Computed values

With r²SCAN+rVV10//rev-vdW-DF2, we obtain for the reaction 2 Ni(CH2CHCH2)2(g) + 6 Al(CH3)2Cl(g) → Ni2Al3(s) + 3 Al(CH3)Cl2(g) + 21/2 C2H2(g) + 13 H2(g) (remark: this method missed its lab check, putting depositions too far uphill) a ZPE-uncorrected reaction energy (electronic energies only) of 26.28 eV, a Gibbs free energy change at 200 °C for gaseous reactants and products each at 1 bar of 12.48 eV, a Gibbs free energy change at 300 °C for gaseous reactants and products each at 1 bar of 10.22 eV and a Gibbs free energy change at 400 °C for gaseous reactants and products each at 1 bar of 7.91 eV.
With r²SCAN+rVV10//rev-vdW-DF2, we obtain for the reaction Ti(N(CH3)2)4(g) + Al(CH3)3(g) → TiAl(s) + 4 HCN(g) + 1/2 H2(g) + 7 CH4(g) (remark: this method missed its lab check, putting depositions too far uphill) a ZPE-uncorrected reaction energy (electronic energies only) of 4.57 eV, a Gibbs free energy change at 200 °C for gaseous reactants and products each at 1 bar of -2.19 eV, a Gibbs free energy change at 300 °C for gaseous reactants and products each at 1 bar of -3.44 eV and a Gibbs free energy change at 400 °C for gaseous reactants and products each at 1 bar of -4.68 eV.
Calculations on the reaction Mo(N(CH3)2)4(g) → Mo(s) + 4 CH3NCH2(g) + 2 H2(g) with RPBE//rev-vdW-DF2 (remark: this method missed its lab check, putting depositions too far uphill) yield a ZPE-uncorrected reaction energy (electronic energies only) of 2.34 eV, a Gibbs free energy change at 200 °C for gaseous reactants and products each at 1 bar of -1.84 eV, a Gibbs free energy change at 300 °C for gaseous reactants and products each at 1 bar of -2.57 eV and a Gibbs free energy change at 400 °C for gaseous reactants and products each at 1 bar of -3.31 eV.
Calculations on the reaction Rh(CH2CHCHCH2)Cp(g) + 19 O3(g) → Rh(s) + 9 CO2(g) + 9/2 H2(g) + 19 O2(g) + H2O(g) with rev-vdW-DF2 (remark: this method missed its lab check, putting depositions too far uphill) yield a ZPE-uncorrected reaction energy (electronic energies only) of -64.07 eV, a Gibbs free energy change at 200 °C for gaseous reactants and products each at 1 bar of -73.27 eV, a Gibbs free energy change at 300 °C for gaseous reactants and products each at 1 bar of -75.11 eV and a Gibbs free energy change at 400 °C for gaseous reactants and products each at 1 bar of -76.92 eV.
With optB88-vdW//rev-vdW-DF2, we obtain for the reaction Ru(CH2CHCH2)2(cod)(g) + 9 H2(g) → Ru(s) + 4 C2H4(g) + 6 CH4(g) (cod: 1,5-cyclooctadiene) (remark: this method missed its lab check, putting depositions too far uphill) a ZPE-uncorrected reaction energy (electronic energies only) of -5.23 eV, a Gibbs free energy change at 200 °C for gaseous reactants and products each at 1 bar of -5.62 eV, a Gibbs free energy change at 300 °C for gaseous reactants and products each at 1 bar of -5.91 eV and a Gibbs free energy change at 400 °C for gaseous reactants and products each at 1 bar of -6.17 eV.
With optB88-vdW//rev-vdW-DF2, we obtain for the conversion of RhCl(PF3)2(g) + 2 Al(CH3)3(g) into RhAl(s) + Al(CH3)2Cl(g) + 2 PF3(g) + 4 CH3(g) (remark: this method missed its lab check, putting depositions too far uphill) a ZPE-uncorrected reaction energy (electronic energies only) of 3.71 eV, a Gibbs free energy change at 200 °C for gaseous reactants and products each at 1 bar of 0.69 eV, a Gibbs free energy change at 300 °C for gaseous reactants and products each at 1 bar of 0.16 eV and a Gibbs free energy change at 400 °C for gaseous reactants and products each at 1 bar of -0.37 eV.
With RPBE//rev-vdW-DF2, we obtain for the reaction 5 CoSi(s) + Co(tmeda)Cl2(g) → 3 Co2Si(s) + 1/2 Si3N4(s) + 2 C(s) + 1/2 SiCl4(g) + 4 CH4(g) (tmeda: tetramethylethylenediamine) (remark: this method missed its lab check, putting depositions too far uphill) a ZPE-uncorrected reaction energy (electronic energies only) of -5.00 eV, a Gibbs free energy change at 200 °C for gaseous reactants and products each at 1 bar of -7.55 eV, a Gibbs free energy change at 300 °C for gaseous reactants and products each at 1 bar of -7.98 eV and a Gibbs free energy change at 400 °C for gaseous reactants and products each at 1 bar of -8.42 eV.
Calculations on the reaction Ni(tmeda)Cl2(g) + 5/2 SiH3N(CH3)2(g) → NiSi2(s) + tmeda(g) + 1/2 SiCl4(g) + 5/2 CH3NCH2(g) + 5 H2(g) (tmeda: tetramethylethylenediamine) with RPBE//rev-vdW-DF2 (remark: this method missed its lab check, putting depositions too far uphill) yield a ZPE-uncorrected reaction energy (electronic energies only) of 0.96 eV, a Gibbs free energy change at 200 °C for gaseous reactants and products each at 1 bar of -3.06 eV, a Gibbs free energy change at 300 °C for gaseous reactants and products each at 1 bar of -3.75 eV and a Gibbs free energy change at 400 °C for gaseous reactants and products each at 1 bar of -4.45 eV.
Calculations on the reaction TiBr4(g) + 10/3 SiH3CH3(g) → TiSi2(s) + 4/3 SiBr3CH3(g) + 4 H2(g) + 2 CH4(g) with RPBE//rev-vdW-DF2 (remark: this method missed its lab check, putting depositions too far uphill) yield a ZPE-uncorrected reaction energy (electronic energies only) of -0.37 eV, a Gibbs free energy change at 200 °C for gaseous reactants and products each at 1 bar of -1.64 eV, a Gibbs free energy change at 300 °C for gaseous reactants and products each at 1 bar of -1.90 eV and a Gibbs free energy change at 400 °C for gaseous reactants and products each at 1 bar of -2.16 eV.
With r²SCAN+rVV10//rev-vdW-DF2, we obtain for the reaction 7 TiSi(s) + SiH3N(CH3)2(g) → 4 TiSi2(s) + 2 TiC(s) + TiN(s) + 9/2 H2(g) (remark: not checked against measurements) a ZPE-uncorrected reaction energy (electronic energies only) of -2.02 eV, a Gibbs free energy change at 200 °C for gaseous reactants and products each at 1 bar of -4.55 eV, a Gibbs free energy change at 300 °C for gaseous reactants and products each at 1 bar of -4.92 eV and a Gibbs free energy change at 400 °C for gaseous reactants and products each at 1 bar of -5.30 eV.
With r²SCAN+rVV10//rev-vdW-DF2, we obtain for the reaction Ti(CH3)2Cp2(g) + 7/2 [AlCl3]2(g) + 17/2 H2(g) → Al3Ti(s) + 2 AlCp(g) + 2 Al(CH3)Cl2(g) + 17 HCl(g) (remark: this method missed its lab check, putting depositions too far uphill) a ZPE-uncorrected reaction energy (electronic energies only) of 24.77 eV, a Gibbs free energy change at 200 °C for gaseous reactants and products each at 1 bar of 18.43 eV, a Gibbs free energy change at 300 °C for gaseous reactants and products each at 1 bar of 17.16 eV and a Gibbs free energy change at 400 °C for gaseous reactants and products each at 1 bar of 15.91 eV.
With rev-vdW-DF2, we obtain for the reaction Co(acac)3(g) + AlH3(N(CH3)3)(g) → CoAl(s) + 11/2 C2H4(g) + HCN(g) + 6 CO(g) + 5 H2(g) (acac: acetylacetonate) (remark: this method missed its lab check, putting depositions too far uphill) a ZPE-uncorrected reaction energy (electronic energies only) of 12.89 eV, a Gibbs free energy change at 200 °C for gaseous reactants and products each at 1 bar of 0.04 eV, a Gibbs free energy change at 300 °C for gaseous reactants and products each at 1 bar of -2.27 eV and a Gibbs free energy change at 400 °C for gaseous reactants and products each at 1 bar of -4.58 eV.